DFT results

Formula & Space group & Theory & ΔH$_{f}$ [eV per atom] \\
\hline
rhombohedral La$_{8}$NiIr$_{3}$Au$_{4}$ & R$\bar{3}$m, #166 & r²SCAN & -0.77 \\